Calculated properties

(cyclopentadienyl)trimethoxohafnium adsorbed on a full inhibitor layer of acetic acid (bound by AcOH + OH* → C2H3O2* + H2O; 3.4 per nm²), less one molecule per cell, on amorphous SiO2 with 4.1 OH per nm² (1.45 nm² cell) was studied in transition-state theory on rev-vdW-DF2//r2SCAN+rVV10 (remark: not checked against measurements; one patch of a glass that a learned potential made; the slab has a lower form; with estimated vibrations), where its log10 of the rate constant of molecular desorption in s⁻¹ (150 °C) equals 11.7.